{"compound": "LaHfTaO6", "space_group": "P-31c", "method": "DFT-r2SCAN", "mean La on-site force constant [N/m]": 138, "mean Hf on-site force constant [N/m]": 388, "mean Ta on-site force constant [N/m]": 493, "mean O on-site force constant [N/m]": 206}
{"compound": "AgB2S4O16", "space_group": "P-1, No. 2", "method": "DFT-r2SCAN", "mean Ag on-site force constant [N/m]": 174, "mean B on-site force constant [N/m]": 468, "mean S on-site force constant [N/m]": 1235, "mean O on-site force constant [N/m]": 410}
{"compound": "Li3BN2", "space_group": "P21/c, No. 14", "method": "DFT-r2SCAN", "mean Li on-site force constant [N/m]": 71, "mean B on-site force constant [N/m]": 605, "mean N on-site force constant [N/m]": 368}
{"compound": "AgRhGeS4", "space_group": "Imma, No. 74", "method": "DFT-r2SCAN", "mean Ag on-site force constant [N/m]": 70, "mean Rh on-site force constant [N/m]": 291, "mean Ge on-site force constant [N/m]": 151, "mean S on-site force constant [N/m]": 168}